- rock-salt magnesium oxide, Zr(Mg) center, spin magnetic moments of 1 and 2 μB in charge states +1 and 0, respectively: HISS + one-dimensional multiphonon theory with HSE06 coupling (remark: the carrier changes its orbital on the way; from an extrapolated curve; other routes probably dominate; such values missed their lab check badly, and real capture can be far faster) σ_n(T = 300 K) for direct multiphonon capture of an electron at a defect of charge +1 1.6e-18 cm²
- attack of the F⁻ ion on Si(SiH3)3–Br (a cluster mimicking halogen-etched silicon) with Si–Br bond cleavage under aqueous conditions, etchant 1 mol dm⁻³, 1 additional explicit solvent water, associative mechanism: ωB97M-V/C-PCM//B3LYP-D4 (remark: this method missed its lab check; rough, as its top isn't a saddle; with so few waters the barrier may be far off) Gibbs free energy barrier at 25 °C (largest rise from the reactants or any preceding minimum) 21.5 kJ/mol, base-10 logarithm of the per-bond Eyring rate in s⁻¹ at 25 °C and an etchant concentration of 1 mol L⁻¹ 9.0
- Si-Si bond cleavage in SiH2(NH2)-SiH3 by HF2⁻ in aqueous solution (Si-rich SiN_x cluster model), 3 extra explicit H2O, [etchant] = 1 M, associative pathway: r2SCAN-D4/SMD//B3LYP-D4 (remark: this method missed its lab check) Gibbs free energy barrier at 25 °C (largest rise from the reactants or any preceding minimum) 35.3 kJ/mol, base-10 logarithm of the per-bond Eyring rate in s⁻¹ at 25 °C and an etchant concentration of 1 mol L⁻¹ 6.6
- octafluorocyclobutane adsorbed on bare Ni(111), coverage 1.20 per nm², intact: r2SCAN+rVV10 d_min(F_ads···Ni_surf), nonbonded 3.00 Å
- cyclo[C(O)CCH2CHCHCHCHCH] adsorbed on Rh(100): rev-vdW-DF2 minimum adsorbate–surface O–Rh distance 2.05 Å, minimum adsorbate–surface C–Rh distance 2.04 Å, d(O–C) in the adsorbate 1.33 Å, maximum C–C bond distance in the adsorbate 1.53 Å
- amorphous In-Ga-Zn-O (In:Ga:Zn = 2:1:1), Zn atom (bonded to 4 O; 3.18 Å from the defect) at an O vacancy with one H 2.6 Å away (charge -1; as H on metal; the missing O was bonded to 2 In and 2 Zn; the metals nearest to the vacant site are Zn at 1.6 Å, In at 1.9 Å, In at 2.1 Å, Zn at 2.5 Å and Zn at 3.5 Å): r2SCAN meta-GGA (remark: such values missed their lab check; a learned potential made the glass; metals trap two of the electrons, and in HSE06 such forms are almost never as stable as charge +1; the sign means little, as η is near 1) ⁶⁷Zn quadrupolar coupling constant C_Q -20.2 MHz, EFG asymmetry parameter η 0.97
- titanium trialuminide (TiAl3) (#139), osmium diffusing by the vacancy mechanism, Os on an Al site next to an Al vacancy, the lowest-energy complex having Os shifted to Ti's site, μ limits set by elemental references or spontaneous vacancies, other phases excluded: RPBE on r2SCAN geometries (remark: the same calculation in r2SCAN missed its lab check; diffusion in real samples may be far faster) Ti-rich activation energy for diffusion via equilibrium vacancies 2.73 eV, Al-rich activation energy for diffusion via equilibrium vacancies 3.25 eV
- the aqueous cleavage of the W-O bond of WO2(OH)-OWO2OH (a cluster model of WO3) by H2PO4⁻, 3 further explicit waters, etchant at 1 mol/L, an alternative to the lowest path found, a path on which the metal first binds the new group: r2SCAN-D4/SMD//B3LYP-D4 (remark: this method missed its lab check; the metal has fewer neighbors than in many solids, so may react far more easily than its film; the metal may hold too few waters; ωB97M-V's barriers on metals are below measured ones; forms with a further bridge, which can be much lower, were left out) Gibbs free energy barrier at 25 °C (largest rise from the reactants or any preceding minimum) 42.8 kJ/mol
- cleavage of the Sn–O bond by HF in water for the Sn(OH)3-OSn(OH)3 cluster model of SnO2, plus 6 explicit H2O, etchant conc. 1 M, route beginning with attachment of the incoming group to the metal: r2SCAN-D4/SMD//B3LYP-D4 (remark: this method missed its lab check; includes the metal's uptake of water; the metal may hold too few waters; forms with a further bridge, which can be much lower, were left out) ΔG(separated reactants → reactant complex) at 25 °C -131.4 kJ/mol, Gibbs free energy of the first transition state (Sn-F bond formation and 2 H transfers) relative to the separated reactants at 25 °C -85.9 kJ/mol, relative Gibbs energy of intermediate 1 (bond intact, new group other than H2O on the metal center, 25 °C, separated reactants = 0) -156.4 kJ/mol, Gibbs free energy change at 25 °C from the separated reactants to the second intermediate, with the bond intact and a new non-water ligand on the metal center -111.7 kJ/mol, G(product complex) − G(separated reactants) at 25 °C -133.0 kJ/mol
- [Mn(C2H8N2)(OH)(H2O)3]+ in aqueous media, octahedral, sextet, ligand bound by 2 amine N; ligand, in any protonation state: ethylenediamine: ωB97M-V/SMD//B3LYP-D4 with 12 explicit outer waters total IAO charge of the explicit outer hydration shell 0.15 e
- perovskite SrZrO3 with 1 substitutional Al_Zr and 1 interstitial H in 8 formula units, minimum-energy configuration among those sampled, fully optimized, P1 symmetry, a ≤ b ≤ c in pseudocubic notation, monodomain, clamped-cell response at 0 K: DFT-LDA (remark: the same calculation in r2SCAN+rVV10 missed its lab check; the cell is polar, so this may be a frozen ferroelectric's response) average static dielectric constant 38.4, total (electronic + ionic) dielectric constant along a 40.3, static κ along the b axis 34.9, total (ionic + electronic) dielectric constant in the c direction 40.1
- gaseous GaMe2(OH), name: hydroxodimethylgallium: binary-encounter-Bethe (BEB) theory on G0W0 levels//ωB97X-D3(BJ) (remark: not checked against measurements) E(σ_max) for electron-impact ionization 80 eV
- amorphous In-Ga-Zn-O (In:Ga:Zn = 1:1:2), Zn atom (bonded to 4 O; 3.07 Å from the defect) at an O vacancy with one H 3.1 Å away (charge -1; as H on metal; the missing O was bonded to 2 Ga and 1 Zn; the metals nearest to the vacant site are In at 1.8 Å, Zn at 2.1 Å, Ga at 2.7 Å, In at 3.0 Å and Ga at 3.1 Å): HSE06 on r2SCAN geometries (remark: such values missed their lab check; a learned potential made the glass; it may ionize in a larger cell; metals trap two of the electrons, and in HSE06 such forms are almost never as stable as charge +1) ⁶⁷Zn quadrupolar coupling constant C_Q -19.4 MHz
- solution-phase equilibrium [Sc(C3H3O4)(H2O)5]²⁺ ⇌ [Sc(C3H2O4)(H2O)4]⁺ + H⁺ + H2O (solvent: water), ligand, in any protonation state: malonate: PBE0-D3(BJ)/SMD//B3LYP-D4 with no outer waters and a literature proton hydration energy (remark: the same calculation in ωB97M-V/SMD missed its lab check; the method's mean absolute error on like measurements is 4.1 log units) acid ionization constant (pK_a) at 25 °C -2.9
- bixbyite indium oxide, (Va(In) + Ga(In)) complex, on In bonded to 6 O at 2.18 Å on average and In bonded to 6 O at 2.19 Å on average, magnetization 1 μB per cell at charge -2 and 0 μB per cell at charge -3, not the lowest-energy form at charge -2: DD-r2SCAN (remark: one charge is never the lowest (negative U)) trap level E_t − E_v (2-/3-) 2.29 eV, trap depth E_c − E_t (2-/3-) 1.23 eV
- missing oxygen atom in amorphous In-Ga oxide with an In-to-Ga atomic ratio of 1:1, site average: r2SCAN meta-GGA (remark: a learned potential made the glass; not checked against measurements; the RPA puts such levels lower in energy; some of its traps are shallow in r2SCAN, and may ionise in a larger cell) trap depth E_c − E_t (2+/0) -0.48 eV